First-principles data

At the SCAN level, orthorhombic YbScSi2 in Amm2 (remark: doubtful: it includes the strain energy of another functional's geometry) shows a heat of formation of -0.7 eV per atom.

According to rev-vdW-DF2, tetragonal GeSnO2 in P4/nmm has a heat of formation of -1.3 eV per atom.

According to SevenNet-0 (machine-learned potential), monoclinic KCuH2O2 in Pm has a heat of formation of -0.9 eV per atom.

At the r²SCAN level, orthorhombic BaSrSn2S6 in Imm2 shows a heat of formation of -1.2 eV per atom.

According to GGA-PBE, orthorhombic In4BP4As in Imm2 has a heat of formation of 0.0 eV per atom.

At the r²SCAN level, orthorhombic Mg3PAs in Pmm2 shows a heat of formation of -0.7 eV per atom.

According to PBE+D3(BJ), trigonal TaSn2Se6 in P-3m1 has a heat of formation of -0.5 eV per atom.

According to GGA-PBEsol, orthorhombic Pd2GeSi in Pmc2_1 has a heat of formation of -0.6 eV per atom.

At the revTPSS level, rhombohedral In3GaP4 in R3m (remark: doubtful: it includes the strain energy of another functional's geometry) shows a heat of formation of -0.2 eV per atom.

At the PET-OMAD-S+D3(BJ) (machine-learned potential) level, orthorhombic Zn4SeTe3 in Pmm2 shows a heat of formation of -0.4 eV per atom.

At the BLYP level, tetragonal RuVNi2Si8 in P4/mmm (remark: doubtful: it includes the strain energy of another functional's geometry) shows a heat of formation of 0.0 eV per atom.

At the MACE-MPA-0+D3(BJ) (machine-learned potential) level, monoclinic ScGaO3 in C2/m shows a heat of formation of -2.9 eV per atom.

At the GGA-PBE level, tetragonal CSi9 in I-4m2 shows a heat of formation of 0.2 eV per atom.

According to PET-MAD-S 1.6 (machine-learned potential), trigonal Ga2NI in P3m1 (remark: doubtful: it includes the strain energy of another functional's geometry) has a heat of formation of 0.1 eV per atom.

According to vdW-DF2, Mg4Zn3O7 in R-3m (R-3m order with 29% unlike pairs) (remark: doubtful: it includes the strain energy of another functional's geometry) has a heat of formation of -2.5 eV per atom.

At the GGA-PBE level, InAlPSb in Pmm2 shows a heat of formation of -0.2 eV per atom.

At the GGA-PBEsol level, rhombohedral NaInF4 in R-3m shows a heat of formation of -2.6 eV per atom.

At the GGA-PBEsol level, hexagonal TaWAl in P-6m2 shows a heat of formation of 0.2 eV per atom.

At the revPBE level, tetragonal KNbCl6 in I-4m2 (remark: doubtful: it includes the strain energy of another functional's geometry) shows a heat of formation of -1.4 eV per atom.

According to DFT-LDA, monoclinic Sr2ZrSnO6 in C2/m has a heat of formation of -3.2 eV per atom.

At the GGA-PBEsol level, tetragonal ZnGeAl in P4mm shows a heat of formation of 0.2 eV per atom.

According to DFT-LDA, trigonal NbSiC2 in P3m1 (remark: doubtful: it includes the strain energy of another functional's geometry) has a heat of formation of 0.2 eV per atom.

According to DFT-LDA, orthorhombic K2PbSnICl5 in Pmmm (remark: doubtful: it includes the strain energy of another functional's geometry) has a heat of formation of -1.4 eV per atom.

According to r2SCAN+rVV10, MoSi3C4 in P3m1 (remark: doubtful: it includes the strain energy of another functional's geometry) has a heat of formation of -0.1 eV per atom.

At the LAK level, tetragonal RbScF4 in P4/mbm (remark: doubtful: it includes the strain energy of another functional's geometry) shows a heat of formation of -4.0 eV per atom.

At the GGA-PBE level, monoclinic Zr3Si3N8 in Pm (remark: doubtful: it includes the strain energy of another functional's geometry) shows a heat of formation of -1.1 eV per atom.

At the GGA-PBE level, Sc3YIn2N6 in C2/m (remark: doubtful: it includes the strain energy of another functional's geometry) shows a heat of formation of -1.1 eV per atom.

At the r²SCAN level, monoclinic Pt4Pd3NiSi8 in Pm shows a heat of formation of -0.6 eV per atom.

According to r²SCAN, cubic LiPbTiH6 in F-43m (remark: doubtful: it includes the strain energy of another functional's geometry) has a heat of formation of 0.1 eV per atom.

According to WC, tetragonal CrRe2O9 in P4/mmm (remark: doubtful: it includes the strain energy of another functional's geometry) has a heat of formation of -1.6 eV per atom.

According to DFT-LDA, trigonal Zn4SSeTe2 in P3m1 has a heat of formation of -0.4 eV per atom.

According to GGA-PBE, tetragonal Al4SbAs2P in P-42m has a heat of formation of -0.4 eV per atom.